DFT results

Formula	Space group	Functional	Result
LiCoN	Pnma, orthorhombic	r2SCAN+rVV10	largest local moment 1.32 μ_B; volume magnetization μ_0M 0.00 T; min(E_non-FM) − E_FM -46 meV per magnetic atom
GdCuZn	Imm2, orthorhombic	GGA-PBE	largest local moment 7.01 μ_B; volume magnetization μ_0M 0.01 T; Fermi-level spin polarization magnitude 3 %; min(E_non-FM) − E_FM -10 meV per magnetic atom